Calculated properties

t-ZrO2 (101) slab in vacuum (P42/nmc, 2 cation layers), 4 O removed from each face of the 45 Å² slab cell with 2 F added for each one, indexed using cell edges of 3.6, 3.6 and 5.2 Å by r2SCAN+rVV10 (remark: not checked against measurements; the film left that phase as it relaxed, and what it became depends on the search; the phase may yet survive in DFT) => excess stress per face along the cell's 7.19 Å edge (positive if tensile) 0.41 N/m, excess stress per face perpendicular to the cell's 7.19 Å edge (positive if tensile) -0.61 N/m, magnitude of the shear excess stress per face along the cell's 7.19 Å edge 0.72 N/m